First-principles data

1. HfZrTi2O8 [C2/m, #12], +1% biaxial strain in the (100) plane: r2SCAN hole mass (harmonic mean over directions) 1.969 m_e, energy relative to the unstrained cell 2.214 meV/atom, mean in-plane stress, positive in tension 3.252 GPa